| Compound | Symmetry | Case | Functional | Calculated direct gap E$_{g}$,dir [eV] |
|---|---|---|---|---|
| SrCoO6Br | P312 | +0.5% uniaxial strain along [0001] | DD-RSH-CAM | 4.921 |
| francium lutetium silver bromide Fr$_{2}$LuAgBr$_{6}$ | Fm-3m, No. 225 | - | rVV10 | 3.119 |